{"compound": "Mg on Ga's site with added H near the interface of Al2O3 on GaN(0001)", "system": "0.6 Å from the Al₂O₃/Ga-face GaN(0001) interface (interface 1), on the GaN side", "method": "HSE06", "remark": "one site in one model; not checked against measurements", "passivation reaction energy (negative if exothermic) exchanging atoms with H2 molecules (Fermi level at mid-gap of GaN) [eV]": -0.70}
{"compound": "Ga vacancy with added 3 H near the interface of pseudomorphic Al0.25Ga0.75N on GaN(0001)", "system": "4.2 Å into the Al0.25Ga0.75N from interface 1, the Ga face, (0001), of GaN against Al0.25Ga0.75N", "method": "HISS", "remark": "one site in one model; not checked against measurements", "passivation reaction energy (negative if exothermic) exchanging atoms with H2 molecules (Fermi level at mid-gap of GaN) [eV]": -7.36}